| Formula | Space group | Method | Remark | Hole mass (harmonic mean over directions) [m_e] |
|---|---|---|---|---|
| K$_2$Bi$_2$SnS$_6$ (potassium bismuth tin sulfide) | No. 162 | RPBE | doubtful | 0.736 |
| CdInAlO$_4$ (cadmium indium aluminum oxide) | No. 160 | DFT-PBE | doubtful | 2.888 |